## chlorine-passivated germanium (001) surface with 2×1 periodicity, reaction Ge2H6(g) + Cl* → GeH3* + GeH3Cl(g) (exchange with a surface group; the two bonds swap partners) at a surface Ge atom, in-plane supercell area 2.56 nm²
HSE06-D3(BJ)//r2SCAN+rVV10 results
remark: not checked against measurements
adsorption energy before reaction (negative if bound): -0.32 eV
energy of reaction between isolated reactants and isolated products: -0.44 eV
reaction energy to the adsorbed product state, referenced to the separated reactants, before desorption: -0.68 eV
desorption energy of the gaseous product: 0.24 eV

## Si(110), with one H on each top Si atom, etch step (*Si)(*SiH)2Si• + CCl4(g) → (*Si)(*SiH)2SiCl + CCl3(g) (the dangling bond taking Cl from CCl4), 1.25 nm² cell
RPBE//r2SCAN+rVV10 results
remark: not checked against measurements
reactant adsorption energy (negative if bound): 0.20 eV
E(separated products) − E(separated reactants): -1.16 eV
E(adsorbed products) − E(separated reactants): -1.00 eV
desorption energy of the gas-phase product: -0.16 eV

## amorphous SiO2 with 4.1 F per nm², etch step (*O)SiF3 + Cl2(g) → *OCl + SiClF3(g) (Cl2 breaking the last Si-O back bond; once the site has reacted with 2 HF), at a site where one Si atom starts bonded to F at 1.56, F at 1.57, F at 1.57, O at 1.60 Å, 1.45 nm² cell
r2SCAN+rVV10 results
remark: not checked against measurements; one patch of a glass that a learned potential made; one site of one small amorphous model; the surface is metastable, as it has a lower form
adsorption energy before reaction (negative if bound): -0.25 eV
E_rxn, isolated reactants to isolated products: 1.79 eV
energy of the separated products relative to the separated reactants, at the most favourable site found: 1.42 eV
reaction energy to the adsorbed products, referenced to the separated reactants, excluding desorption: 1.47 eV